At the r2SCAN level, the (0001) surface of HfZr3N4 [R-3m] (ending in half a plane of Zr over N, Zr and N) shows an outer atoms move out from slab middle (Zr) of -0.25 Å. At the r2SCAN level, the (131) surface of SrAuSn2 [Cmcm] (ending in Au over Sn) shows an outer atoms move out from slab middle (Au) of -0.53 Å. According to r2SCAN, the Nd$_{3}$ReO$_{7}$(001) surface [Cmcm] (outermost layer half a layer of NdRe, subsurface 2 O) has an outer atoms move out from slab middle (Nd) of -0.19 Å and an outer atoms move out from slab middle (Re) of -0.18 Å. According to r2SCAN, the Fe$_{5}$CoGe$_{6}$(100) surface [P2/m] (outermost layer 0.5 Ge (out of FeGe$_{3}$), subsurface half a layer of FeCo, FeGe$_{2.5}$ (out of FeGe$_{3}$) and 2 Fe) has an outer atoms move out from slab middle (Ge) of -0.22 Å. At the r2SCAN level, the HgCd$_{4}$O$_{5}$(010) surface [C2/m] (outermost layer HgCd$_{4}$O$_{5}$, subsurface HgCd$_{4}$O$_{5}$) shows an outer atoms move out from slab middle (Cd) of -0.11 Å, an outer atoms move out from slab middle (O) of -0.08 Å and an outer atoms move out from slab middle (Hg) of 0.15 Å. At the r2SCAN level, the Y$_{3}$InO(110) surface [Pm-3m] (outermost layer half a layer of Y, subsurface YInO) shows an outer atoms move out from slab middle (Y) of -0.03 Å. At the r2SCAN level, the Bi$_{2}$TiO$_{5}$(100) surface [Cmc2$_{1}$] (outermost layer O, subsurface Bi, O and TiO) shows an outer atoms move out from slab middle (O) of -0.19 Å. At the r2SCAN+rVV10 level, the C$_{20}$H$_{44}$Li$_{2}$N$_{4}$(001) surface [P-1] (outermost layer H, subsurface H (out of CH$_{2}$), CH (out of CH$_{2}$), H (out of CH$_{2}$), CH, CH (out of CH$_{2}$) and 2 H) shows an outer atoms move out from slab middle (H) of 0.00 Å.